DFT results

Crystal & Symmetry & Method & Remark & Net magnetic moment [μB/atom] & experiment \\
\hline
FeLa₄Sb₂S₁₀ & Pbcm & B3LYP & in its own antiferromagnetic order & 0.00 & - \\
tetragonal diiron boride & - & DFT-LDA & - & 0.83 & saturation moment per atom = 1.27 μB (0 K, absolute saturation) \\
face-centered cubic strontium & - & revTPSS & - & 0.00 & - \\
Rh₂GdSi₂ & I4/mmm & DFT-LDA & in its own antiferromagnetic order & 0.00 & - \\